{"compound": "SnP₂Se₆", "space_group": "R3", "method": "HSE06", "calculated minimum direct energy gap [eV]": 1.35}